Computed values

amorphous SiO₂ surface with 4.1 OH groups per nm², gain peak (mostly the umbrella of CH3 bonded to Si) in the infrared difference spectrum (after less before, reacting groups only, field normal to the surface, 20 cm-1 line width) of the step O-H* + SiMe3Cl → O-SiMe2Cl* + CH4, simulation cell of 1.5 nm² | r2SCAN+rVV10 (remark: such values missed their lab check in r2SCAN+rVV10; one small patch, and a learned potential made the glass; the product may have lower forms) | harmonic wavenumber: 1279 cm-1
silicon (001) (clean, 2x1 reconstruction), gain peak (mostly the Si-H stretch of SiH2 bonded to two Si) in the infrared difference spectrum (after less before, reacting groups only, field normal to the surface, 20 cm-1 line width) of the step Si2H6(g) → Si2H5* + H* (at the two atoms of one dimer (bare Si and bare Si)), simulation cell of 2.4 nm² | r2SCAN+rVV10 (remark: the product may have lower forms) | harmonic wavenumber: 2178 cm-1